Calculated properties

crystal; case; theory; remark; result
amorphous-phase InGaZnO4; "O atom (neighbours Ga at 1.86 Å (which has 4 O), Zn at 1.95 Å (4 O), In at 2.13 Å (6 O); 1.99 Å from the defect) at an O vacancy (charge +2; the missing O was bonded to 2 Ga and 1 Zn; nearest metals Ga at 2.1 Å, Zn at 2.2 Å, Ga at 2.6 Å, Zn at 3.0 Å and In at 3.2 Å)"; LAK ΔSCF on r²SCAN geometries; "not checked against measurements; a learned potential made the glass; without the cell's charged background, about 0.2 eV higher per unit of positive charge"; core-level O 1s binding-energy shift (relative to its element's mean in the defect-free film) 0.31 eV
hydroxylated α-cristobalite SiO2(101) (single silanols, 4.9 OH/nm²); "O atom (in C3H7Cl2HfO; bonded to C and Hf) of the adsorbed product of the step O-HfCl3* + iPrOH → O-HfCl2(OiPr)* + HCl (earlier: HfCl4 binds at O-H and loses Cl as HCl), surface coverage 0.61 nm⁻²"; PBEsol ΔSCF on r²SCAN+rVV10 geometries; "not checked against measurements; the product may have lower forms"; core-level O 1s binding-energy shift (relative to O bonded to H and C in gaseous iPrOH) -1.45 eV